Simulation summary

Crystal  Method  Remark  Formation energy from the elements [eV per atom]
post-titanite CaGe$_{2}$O$_{5}$  r2SCAN+rVV10  doubtful: it includes the strain energy of another functional's geometry  -2.38